tetragonal TiAuCu<sub>2</sub> (P4/mmm, tetragonal), -3% biaxial strain in the (001) plane, other dimensions held; DFT (PBEsol); mean distance to the closest neighbouring atom: 2.572 angstrom; minimum first-shell distance around Ti: 2.561 angstrom; distance from Ti to its farthest first-shell neighbor: 3.050 angstrom
hexagonal NaPbSi (P6<sub>3</sub>/mmc, hexagonal), on the lattice of InPbSi; DFT (r2SCAN); mean distance to the closest neighbouring atom: 3.054 angstrom; mean Na-site bond distance (CN = 14): 3.358 angstrom
Mo4SeTe7 (Pm), -2.4% biaxial strain in the (001) plane, other dimensions held; rev-vdW-DF2; mean distance to the closest neighbouring atom: 2.669 angstrom; minimum first-shell distance around Se: 2.540 angstrom; distance from Se to its farthest first-shell neighbor: 2.549 angstrom
monoclinic Pd<sub>2</sub>Ni<sub>2</sub>GeSi<sub>3</sub> (Pm, monoclinic), +3% biaxial strain in the (001) plane, other dimensions held; DFT (PBEsol); mean distance to the closest neighbouring atom: 2.384 angstrom; minimum first-shell distance around Pd: 2.359 angstrom; distance from Pd to its farthest first-shell neighbor: 2.930 angstrom
AuAlSe<sub>2</sub>, sheet, +0.75% biaxial strain in its plane; DFT (PBE); mean distance to the closest neighbouring atom: 2.451 angstrom; vertical distance between the top and bottom atoms: 3.235 angstrom; minimum first-shell distance around Au: 2.570 angstrom; distance from Au to its farthest first-shell neighbor: 2.668 angstrom
orthorhombic Ag<sub>5</sub>CuSn<sub>2</sub> (Pmm2, orthorhombic), -4.5% uniaxial strain along [100], other dimensions held; DFT (PBEsol); mean distance to the closest neighbouring atom: 2.797 angstrom; minimum first-shell distance around Cu: 2.777 angstrom; distance from Cu to its farthest first-shell neighbor: 2.964 angstrom
NbWS<sub>4</sub>, sheet, +1.5% biaxial strain in its plane; DFT (PBE); mean distance to the closest neighbouring atom: 2.441 angstrom; vertical distance between the top and bottom atoms: 3.103 angstrom; minimum first-shell distance around Nb: 2.472 angstrom; distance from Nb to its farthest first-shell neighbor: 2.504 angstrom
α-quartz SiO<sub>2</sub> (P3<sub>2</sub>21, trigonal), +1% biaxial strain in the (0001) plane, other dimensions held; DFT (r2SCAN); mean distance to the closest neighbouring atom: 1.613 angstrom; minimum first-shell distance around O: 1.613 angstrom; distance from O to its farthest first-shell neighbor: 1.617 angstrom
rhombohedral MgSnN<sub>2</sub> (R3m, rhombohedral), on the lattice of MgGeN2; DFT (PBE); mean distance to the closest neighbouring atom: 1.969 angstrom; mean first-shell distance at the Sn site: 1.951 angstrom
tetragonal Sr<sub>3</sub>ZrTi<sub>2</sub>O<sub>9</sub> (P4/mmm, tetragonal), on the lattice of Ba3ZrTi2O9; DFT (PBEsol); mean distance to the closest neighbouring atom: 2.157 angstrom; mean Sr-site bond distance (CN = 12): 2.871 angstrom
NiBrI, sheet, on the lattice of NiClI; DFT (PBEsol); mean distance to the closest neighbouring atom: 2.553 angstrom; vertical distance between the top and bottom atoms: 2.926 angstrom; mean Br-site bond distance (CN = 3): 2.515 angstrom
trigonal SnCd<sub>2</sub>Se<sub>2</sub>Te (P3m1, trigonal), on the lattice of SnGe2Se2Te; rev-vdW-DF2; mean distance to the closest neighbouring atom: 2.918 angstrom; mean Cd-site bond distance (CN = 6): 2.921 angstrom
TiMoPt3Co3 (P-4m2), on the lattice of TiMoRu3Co3; DFT (PBEsol); mean distance to the closest neighbouring atom: 2.562 angstrom; mean Pt-site bond distance (CN = 12): 2.611 angstrom
rhombohedral RuNiGe<sub>4</sub> (R-3m, rhombohedral), on the lattice of RuNiSi4; DFT (PBEsol); mean distance to the closest neighbouring atom: 2.354 angstrom; mean Ge-site bond distance (CN = 10): 2.611 angstrom
cubic Hf<sub>4</sub>Ni<sub>7</sub>Ge<sub>6</sub> (Im-3m, cubic), +4.5% biaxial strain in the (001) plane, other dimensions held; DFT (r2SCAN); mean distance to the closest neighbouring atom: 2.569 angstrom; minimum first-shell distance around Ni: 2.463 angstrom; distance from Ni to its farthest first-shell neighbor: 2.604 angstrom
HfTiSe<sub>2</sub>Te<sub>2</sub>, sheet, -2% biaxial strain in its plane; DFT (PBE); mean distance to the closest neighbouring atom: 2.657 angstrom; vertical distance between the top and bottom atoms: 3.426 angstrom; minimum first-shell distance around Se: 2.564 angstrom; distance from Se to its farthest first-shell neighbor: 2.631 angstrom
TiMo3Se4Te4 (Pm), +2.4% biaxial strain in the (001) plane, other dimensions held; rev-vdW-DF2; mean distance to the closest neighbouring atom: 2.628 angstrom; minimum first-shell distance around Ti: 2.533 angstrom; distance from Ti to its farthest first-shell neighbor: 2.823 angstrom
SnSiO4 (Pmma), on the lattice of GeSiO4; DFT (r2SCAN); mean distance to the closest neighbouring atom: 1.618 angstrom; mean Sn-site bond distance (CN = 4): 1.796 angstrom
trigonal Mn<sub>3</sub>PtNi<sub>2</sub>Sb<sub>3</sub> (P3m1, trigonal), -3% biaxial strain in the (0001) plane, other dimensions held; DFT (PBEsol); mean distance to the closest neighbouring atom: 2.481 angstrom; minimum first-shell distance around Mn: 2.467 angstrom; distance from Mn to its farthest first-shell neighbor: 2.873 angstrom
InGaAsBi (Pmm2), on the lattice of InGaAsSb; DFT (PBE); mean distance to the closest neighbouring atom: 2.611 angstrom; mean Bi-site bond distance (CN = 4): 2.776 angstrom
Mo2ReS6 (Cm), -4.5% biaxial strain in the (001) plane, other dimensions held; PBE+D3(BJ); mean distance to the closest neighbouring atom: 2.375 angstrom; minimum first-shell distance around Mo: 2.378 angstrom; distance from Mo to its farthest first-shell neighbor: 2.387 angstrom
In3ScO6 (R3), -3% biaxial strain in the (0001) plane, other dimensions held; DFT (PBE); mean distance to the closest neighbouring atom: 2.079 angstrom; minimum first-shell distance around Sc: 2.042 angstrom; distance from Sc to its farthest first-shell neighbor: 2.174 angstrom
cubic InAg<sub>3</sub> (Fm-3m, cubic), on the lattice of InSn3; DFT (PBEsol); mean distance to the closest neighbouring atom: 3.247 angstrom; mean Ag-site bond distance (CN = 8): 3.247 angstrom
rock-salt HfN (Fm-3m, cubic), -2.4% biaxial strain in the (001) plane, other dimensions held; DFT (PBE); mean distance to the closest neighbouring atom: 2.213 angstrom; minimum first-shell distance around N: 2.213 angstrom; distance from N to its farthest first-shell neighbor: 2.267 angstrom
NbWZrS<sub>6</sub>, sheet; DFT (PBE); mean distance to the closest neighbouring atom: 2.468 angstrom; vertical distance between the top and bottom atoms: 3.164 angstrom; lattice constant a: 3.349 angstrom; unit cell dimension b: 17.63 angstrom; mean Zr-site bond distance (CN = 6): 2.570 angstrom
tetragonal CsRbPb<sub>2</sub>Br<sub>6</sub> (P4/mmm, tetragonal), on the lattice of CsRbPb2Cl6; DFT (PBEsol); mean distance to the closest neighbouring atom: 3.028 angstrom; mean Br-site bond distance (CN = 2): 2.801 angstrom
Co2GeSi (P21), +1.5% shear strain between [001] and [010]; DFT (PBE); mean distance to the closest neighbouring atom: 2.343 angstrom; minimum first-shell distance around Co: 2.317 angstrom; distance from Co to its farthest first-shell neighbor: 2.847 angstrom
rhombohedral ordered SnS<sub>0.2</sub>Se<sub>0.8</sub> (R-3m, rhombohedral), on the lattice of Ge5SSe4; DFT (PBEsol); mean distance to the closest neighbouring atom: 2.749 angstrom; mean Sn-site bond distance (CN = 6): 2.759 angstrom
trigonal Ga<sub>6</sub>P<sub>5</sub>As (P3m1, trigonal), +4.5% shear strain between [0001] and [1-100]; DFT (r2SCAN); mean distance to the closest neighbouring atom: 2.362 angstrom; minimum first-shell distance around Ga: 2.355 angstrom; distance from Ga to its farthest first-shell neighbor: 2.454 angstrom
rhombohedral LuCoMnO<sub>4</sub> (R3m, rhombohedral), -4.5% biaxial strain in the (0001) plane, other dimensions held; DFT (PBE); mean distance to the closest neighbouring atom: 1.942 angstrom; minimum first-shell distance around O: 1.894 angstrom; distance from O to its farthest first-shell neighbor: 1.957 angstrom
orthorhombic MgCd<sub>2</sub>Zn<sub>3</sub>O<sub>6</sub> (C222, orthorhombic), +3% shear strain between [100] and [010]; DFT (PBE); mean distance to the closest neighbouring atom: 2.039 angstrom; minimum first-shell distance around Mg: 1.993 angstrom; distance from Mg to its farthest first-shell neighbor: 1.997 angstrom
ilmenite-type NaNbO<sub>3</sub> (R-3, rhombohedral), +2% uniaxial strain along [11-20], other dimensions held; DFT (PBE); mean distance to the closest neighbouring atom: 2.002 angstrom; minimum first-shell distance around O: 1.899 angstrom; distance from O to its farthest first-shell neighbor: 1.907 angstrom